B3LYP-D4/C-PCM predicts that the second transition state in the aqueous cleavage of the Si-H bond of Si(SiH3)3-H (a cluster model of silicon) by water (4 further explicit waters, in pure water, associative path; at this point: Si-H breaks and 2 H transfers) has a Si–H_LG distance (LG: leaving group) of 1.734 Å and an abs(ν_imag) of 592 cm^-1.

ωB97X-D3(BJ) gives the gas-phase ligand-exchange reaction SiH(OCH3)3 + SiH4 → SiH2(OCH3)2 + SiH3OCH3 a newly formed Si–H bond distance in product 1 of 1.48 Å, a Mayer's bond order for the new silicon-hydrogen bond in the first-listed product of 0.95, a Hirshfeld charge of Si in the first product of 0.44 e, a r_Si–O (new bond in product 2) of 1.65 Å, a Si–O Mayer bond order in the second product (new bond) of 1.13 and a charge on the silicon centre in the second product by Hirshfeld partitioning of 0.38 e.

B3LYP-D4/C-PCM gives the intermediate in the aqueous cleavage of the Si-H bond of Si(SiH3)(OH)2-H (a cluster model of silicon) by water (helped by NH3) (3 further explicit waters, etchant at 1 mol/L, associative path; at this point: adduct) a Si–H_LG distance (LG: leaving group) of 1.497 Å.

ωB97X-D3(BJ) gives the transition state of the gas-phase silylation MoHCp(CO)3 + Si2H6 → Mo(SiH3)Cp(CO)3 + SiH4 (singlet pathway) a distance between the Si and H atoms of the bond being made of 1.61 Å and a Mayer bond order of the incipient Si···H bond of 0.49.